K₈MnGa₄Al₃O₁₆(OH)₄ (P1, #1) by HSE -> calculated band gap 1.91 eV
Ca₄ZrSi₄O₁₄·5H₂O (P1, #1) by HSE -> calculated minimum direct energy gap 5.91 eV
K₂Cd₂OTe₂ (I4/mmm, #139) by GGA-PBEsol -> D_calc 5.17 g/cm³, decomposition energy (negative if stable) 67 meV atom⁻¹
V3O4 (I41md) by r2SCAN+U -> shear modulus 62 GPa, Young's modulus (Y) 168 GPa
CaIrAs (P213) by r2SCAN+rVV10 -> E_f -0.82 eV/atom
Zr₂AsF₂ (P3̄m1, #164) by r2SCAN+rVV10 -> magnetization M 0.00 μB/atom
Pt₄CuIn₄ (P6̄m2, #187) by r²SCAN -> E_f -0.49 eV/atom
Mg₃Ti₅N₄ (P6₃/mmc, #194) by r²SCAN -> E_f -1.31 eV/atom
NaRu2O4 (Pnma), double counting: following, bands: pbesol, kelvin: 600 by PBEsol+DMFT at 600 K -> magnetic-ion contribution to the states at the poorer edge of the DMFT gap (0 if there is no gap or a wide band sets it) 0.00 %
(001)-oriented KTlHg₂Te₄ surface (I4̄2m, #121) by r2SCAN+rVV10 -> valence band maximum below the vacuum level 5.77 eV
Be₃SiB₂ (P3₁, #144) by diffusion Monte Carlo on cohesion (with LDA's fixed nodes, against r2SCAN) -> DMC correction to the cohesive energy -0.35 eV/atom
Ni₅Si (Cmmm, #65) by r²SCAN -> magnetization M 0.31 μB/atom